According to r2SCAN meta-GGA, FeRuIrGa [F4̄3m, cubic] has an elastic constant (C11) of 372 GPa, an elastic constant (C12) of 187 GPa and an elastic constant (C44) of 144 GPa.
At the r2SCAN meta-GGA level, MgMnPd6 [I4mm] shows an elastic constant (C11) of 184 GPa, an elastic constant (C12) of 134 GPa, an elastic constant (C13) of 136 GPa, an elastic constant (C33) of 183 GPa, an elastic constant (C44) of 78.6 GPa and an elastic constant (C66) of 74.4 GPa.
At the r2SCAN meta-GGA level, SrGeOS [Pbcm, orthorhombic] shows an elastic constant (C11) of 68.2 GPa, an elastic constant (C12) of 31.7 GPa, an elastic constant (C13) of 12.2 GPa, an elastic constant (C22) of 75.7 GPa, an elastic constant (C23) of 24.2 GPa and an elastic constant (C33) of 153 GPa.
At the r2SCAN meta-GGA level, GdBO₃ [C2/c, monoclinic] shows an elastic constant (C11) of 260 GPa, an elastic constant (C12) of 98.0 GPa, an elastic constant (C13) of 126 GPa, an elastic constant (C22) of 260 GPa, an elastic constant (C23) of 129 GPa and an elastic constant (C33) of 331 GPa.
At the r2SCAN meta-GGA level, Mg₅Zn₆Al [Immm, orthorhombic] (remark: elastically unstable) shows an elastic constant (C44) of 43.2 GPa, an elastic constant (C55) of -6.4 GPa and an elastic constant (C66) of 39.1 GPa.
At the r2SCAN+rVV10 level, ThSe₃ [P2₁/m, monoclinic] shows an elastic constant (C46) of 0.7 GPa.
According to r2SCAN meta-GGA, HfTa₆Sn₆ [P6/mmm, hexagonal] has an elastic constant (C11) of 274 GPa, an elastic constant (C12) of 92.0 GPa, an elastic constant (C13) of 51.6 GPa, an elastic constant (C33) of 235 GPa and an elastic constant (C44) of 73.3 GPa.
At the r2SCAN meta-GGA level, Tm₈CoIn₃ [P6₃mc, hexagonal] shows an elastic constant (C11) of 113 GPa, an elastic constant (C12) of 40.5 GPa, an elastic constant (C13) of 39.4 GPa, an elastic constant (C33) of 81.5 GPa and an elastic constant (C44) of 44.4 GPa.
At the r2SCAN+U level, Sr₂LaMoO₆ [C2/m, monoclinic] shows an elastic constant (C46) of -14.3 GPa.
According to r2SCAN+rVV10, Tl₂ScSbTe₄ [P2/m, monoclinic] has an elastic constant (C44) of 30.5 GPa, an elastic constant (C55) of 30.4 GPa, an elastic constant (C66) of 26.5 GPa, an elastic constant (C15) of -15.2 GPa, an elastic constant (C25) of 15.1 GPa and an elastic constant (C35) of 0.5 GPa.
At the r2SCAN+U level, CoU2O6 [P321] shows an elastic constant (C11) of 208 GPa, an elastic constant (C12) of 114 GPa, an elastic constant (C13) of 128 GPa, an elastic constant (C33) of 208 GPa, an elastic constant (C44) of 86.3 GPa and an elastic constant (C14) of -3.3 GPa.
At the r2SCAN meta-GGA level, RhCuGa₂ [I4̄m2, tetragonal] shows an elastic constant (C11) of 225 GPa, an elastic constant (C12) of 193 GPa, an elastic constant (C13) of 104 GPa, an elastic constant (C33) of 243 GPa, an elastic constant (C44) of 65.7 GPa and an elastic constant (C66) of 109 GPa.